Calculated properties

Crystal	Symmetry	Case	Theory	Remark	Result
beta-MoSi2	P6222	Br on Si's site	DFT (r2SCAN)	this charge state isn't settled; may be far off, from a poor partition	QTAIM charge of the Br atom with the defect in the +1 charge state -0.53 e; QTAIM charge of the Br atom with the defect in the -1 charge state -0.58 e; QTAIM charge of the Br atom with the defect in the -3 charge state -0.61 e
the Σ3 (55-4)/(-1-18)[1-10] asymmetric tilt grain boundary in bcc Nb	-	-	LAK + Landauer transport	the same calculation in r2SCAN missed its lab check	area-normalized resistance 0.487 fΩ m²; mean electron reflectance with the (55-4) grain as the incident side 47.0 %; mean electron reflectance with the (-1-18) grain as the incident side 48.5 %; conductance per area from the Landauer formula 0.9802 ×10¹⁵ S/m²